{"formula": "monoclinic HfO2", "sg": "P21/c", "case": "Ca on Hf's site, charge -1, spin 1/2, about C1 symmetry, nucleus: Hf with 7 O at 2.05 to 2.24 Å, 3.84 Å from the atom with the most spin", "xc": "HSE06", "remark": "this charge is never the stable one; the isotropic part lacks core polarization", "principal ¹⁷⁷Hf hyperfine value (smallest in size) [MHz]": -2.52, "principal ¹⁷⁷Hf hyperfine value (middle in size) [MHz]": -2.59, "principal ¹⁷⁷Hf hyperfine value (largest in size) [MHz]": -2.67}
{"formula": "ordered Hf0.5Zr0.5O2", "sg": "Pc, no. 7", "case": "Sr_Hf-C_O associate, polar orthorhombic phase, Hf and Zr in alternate (001) planes, charge -1, spin 1/2, on the O site with 2 Hf and 1 Zr at a mean 2.11 Å, about C1 symmetry, nucleus: Hf with 7 O at 1.99 to 2.60 Å and 1 C at 2.17 Å, 2.17 Å from the atom with the most spin", "xc": "HSE06", "remark": "the isotropic part lacks core polarization", "principal ¹⁷⁷Hf hyperfine value (smallest in size) [MHz]": 3.11, "principal ¹⁷⁷Hf hyperfine value (middle in size) [MHz]": 4.60, "principal ¹⁷⁷Hf hyperfine value (largest in size) [MHz]": 13.9}
{"formula": "α-quartz SiO2", "sg": "P3221", "case": "Hf on Si's site next to N on O's site, charge +1, spin 1, about C1 symmetry, nucleus: Hf with 5 O at 1.88 to 2.86 Å and 1 N at 2.33 Å, part of the defect, 2.33 Å from the atom with the most spin", "xc": "HSE06", "remark": "the isotropic part lacks core polarization", "principal ¹⁷⁷Hf hyperfine value (smallest in size) [MHz]": -20.8, "principal ¹⁷⁷Hf hyperfine value (middle in size) [MHz]": -20.9, "principal ¹⁷⁷Hf hyperfine value (largest in size) [MHz]": -22.2}
{"formula": "HfSiO4", "sg": "I41/amd", "case": "Ti on Hf's site next to a vacancy of O, charge -1, spin 1/2, about Cs symmetry, nucleus: Hf with 7 O at 2.09 to 2.27 Å, 3.63 Å from the atom with the most spin", "xc": "HSE06", "remark": "hardly checked against measurements for such a metal; the isotropic part lacks core polarization", "principal ¹⁷⁷Hf hyperfine value (smallest in size) [MHz]": -1.54, "principal ¹⁷⁷Hf hyperfine value (middle in size) [MHz]": -1.60, "principal ¹⁷⁷Hf hyperfine value (largest in size) [MHz]": -1.82}
{"formula": "alpha-quartz GeO2", "sg": "P3121", "case": "Hf on Ge's site next to Hf on Ge's site, charge +1, spin 1/2, about C1 symmetry, nucleus: Hf with 5 O at 1.92 to 2.28 Å, part of the defect, 2.13 Å from the atom with the most spin", "xc": "HSE06", "remark": "a lower, rearranged state exists; the isotropic part lacks core polarization", "principal ¹⁷⁷Hf hyperfine value (smallest in size) [MHz]": -29.2, "principal ¹⁷⁷Hf hyperfine value (middle in size) [MHz]": -29.9, "principal ¹⁷⁷Hf hyperfine value (largest in size) [MHz]": -31.2}